Task: estimate the PBEsol+DMFT at 600 K with a fixed double counting, paramagnetic, with an assumed rate for phonons result for Fe3Co2NiSi2 (P-4m2, No. 115) (double counting: fixed, bands: pbesol, kelvin: 600).
Answer: ρ (paramagnetic, DMFT, T = 600 K) 162 micro-ohm cm and thermopower S (DMFT, PM phase, 600 K) -27 μV K⁻¹

Q: What does r²SCAN+DMFT at 600 K with J = 1.1 eV and a fixed double counting, paramagnetic, with an assumed rate for phonons give for Ba2Mn3GaGeAs3 (P1) (j: 1.1, double counting: fixed, bands: r2scan, kelvin: 600)?
A: The ρ (paramagnetic, DMFT, T = 600 K) is 4386 micro-ohm cm.